Computed values

bare Mo(110) versus bare amorphous HfO2, initial uptake of MoO2Cl2 after the inhibitor (dimethylamino)trimethylsilane (100 Pa; a full layer wherever it stays), p_precursor = 10 Pa / transition-state theory on optB88-vdW//r²SCAN+rVV10 (no better than guessing on published processes) (remark: r2SCAN+rVV10 missed its lab check on sticking probabilities; first steps on ideal surfaces, not a film's selectivity; one patch of a glass that a learned potential made; the limits are for a further step that takes 1 s or no time; this approach missed its lab check on selectivity; uptake on Mo(110) may be too high; uptake on bare HfO2 is rough) / lower limit of log10 of the uptake rate on Mo(110) over that on bare HfO2 (250 °C): 0.0 / lower limit of log10 of the uptake rate on Mo(110) over that on bare HfO2 (400 °C): 0.0 / lower limit of log10 of the uptake rate on Mo(110) over that on bare HfO2 (550 °C): 0.0 / upper limit of log10 of the uptake rate on Mo(110) over that on bare HfO2 (250 °C): 5.3 / upper limit of log10 of the uptake rate on Mo(110) over that on bare HfO2 (400 °C): 8.0 / upper limit of log10 of the uptake rate on Mo(110) over that on bare HfO2 (550 °C): 2.2